DFT results

1. VSnS₄ (P3m1, No. 156), spins alternating (0001) planes: LDA net magnetic moment μ 0.00 μB/atom
2. In₂PAs (Pca2₁, No. 29): PET-MAD-S 1.6 (machine-learned potential) formation energy per atom -0.24 eV per atom
3. Si₄Ge₅C (R3m, No. 160): PET-MAD-S 1.6 (machine-learned potential) lowest ω_opt(Γ) (< 0 if imaginary) 61.21 1/cm
4. AlBN₂ (P3m1, No. 156), -3% biaxial strain in the (0001) plane: PET-OMAD-S (machine-learned potential) strain-induced change in total energy 27.02 meV/atom, direction-averaged in-plane stress σ_ip (positive for tension) -18.64 GPa